PBEsol gives Si4CGe3 in Pmm2, no. 25 a mean density of states in a window of roughly ±0.4 eV centred on E_F of 0.107 states/eV per atom.
r2SCAN+rVV10 predicts that a neutral N vacancy (site 5 of 6) in Zr2TiNb3N6 in P3m1 (48-atom cell) has a mean density of states in a window of roughly ±0.4 eV centred on E_F of 0.351 states/eV per atom.
vdW-DF-cx predicts that Pt-site Au (AuPt) in ZnPt2RhO6 in Cmmm, no. 65 (1/6 substitution) has a mean density of states in a window of roughly ±0.4 eV centred on E_F of 0.332 states/eV per atom.
HSE06 gives CdAgLiGeSe3Te in P1, no. 1 a mass per unit volume of 5.108 g/cm^3, a mean nearest-neighbour (NN) spacing of 2.493 angstrom, a mean bond length at the Li site for 4-fold coordination of 2.584 angstrom and a mean bond length at the Ag site for 4-fold coordination of 2.686 angstrom.
SevenNet-l3i5 (machine-learned potential) gives Pt3NiPd8 in P1, no. 1 a formation energy of 0.00 eV atom⁻¹.
r²SCAN gives Ta substituting for Ti in Hf2TiSiC4 in P3m1 (1 in 4) (remark: doubtful) a total spin magnetic moment of the cell of 0.250 μB and a largest atomic spin magnetic moment of 0.010 μB.
MACE-MPA-0 (machine-learned potential) gives substitutional Re (ReGe) (site 1 of 2) in germanium-III (1/48 substitution) an energy of substitution of 2.71 eV.
r²SCAN predicts that Ca-site Ba (BaCa) in Cu3CaS3 in R-3, no. 148 (1/8 substitution) has an a of 6.618 angstrom, a cell length c of 20.20 angstrom, a mean distance between the dopant and its 6 nearest neighbours of 3.002 angstrom and a ΔV_atom/V_atom of 2.042 %.